Computed values

1. Nb3CN2 [P-6m2]: r2SCAN+D3(BJ) density of states within about 0.4 eV of the Fermi level 0.382 states/eV per atom
2. V3Mo5N8 [P-3m1], neutral V-on-Mo antisite (site 2 of 3), 32-atom cell: r²SCAN density of states within about 0.4 eV of the Fermi level 0.479 states/eV per atom
3. TiNb2Ga4 [I4/mmm], vanadium-on-Ti substitution, 1 in 4: HSE06 (remark: doubtful: the cell isn't fully relaxed) substitution energy 0.49 eV
4. CaLa3Te4 [P63/mmc], Se substituting for Te (next to 3 Ca and 3 La), 3.12% Se: SOGGA density of states within about 0.4 eV of the Fermi level 0.604 states/eV per atom